First-principles data

ScS (R-3m), substitutional Cl impurity at the S site, biaxial ε_∥ = +3% on (111), doping level 1/16 by GGA-PBE => lattice constant a 3.803 Å, lattice constant c 8.813 Å, mean distance from the doped site to its 6 nearest neighbours 2.845 Å, change in volume per atom 0.487 %